First-principles data

Al3LaO7Sr (space group No. 35)
functional: DD-r²SCANH with spin-orbit coupling
theoretical energy band gap: 7.78 eV

hexagonal Co2Ge (space group No. 194)
functional: r²SCAN
formation energy from the elements: 0.07 eV per atom

AuLa4O18Si5 (space group No. 1)
functional: r²SCAN
modulus of rigidity: 30 GPa
Young's modulus E: 79 GPa

FeHf4Sn2 (space group No. 140)
functional: r²SCAN
incompressibility: 87 GPa